Simulation summary

1. monoclinic CrGaO3 (space group P21/m, no. 11): r²SCAN+U+rVV10 ΔEf -2.2 eV per atom
2. orthorhombic AlNa3P2 (space group Ibam, no. 72): r²SCAN+rVV10 ΔEf -0.6 eV per atom
3. orthorhombic CuSc3N (space group Imma, no. 74): r²SCAN ΔEf -1.0 eV per atom
4. monoclinic NiGdO2 (space group C2/m, no. 12): HSE06 ΔEf -2.5 eV per atom